Computed values

1. MoSi2 [I4/mmm, No. 139], (001) cleavage through a layer of substitutional S on Si sites, C11b, S areal density 2.44 atoms/nm², i.e. 1 per 4 primitive cells of the cleavage plane, no net charge, cleavage between layers separated by 1.33 Å, symmetric Si termination: PBEsol on rescaled r2SCAN geometries (remark: not checked against measurements) change in the relaxed work of separation per S atom (its segregation energy from the crystal to the new surface, negative if it embrittles) -2.26 eV, relative change in the relaxed work of separation (from the pure crystal's) -16.8 %, relaxed work of separation (both faces together) 4.39 J/m²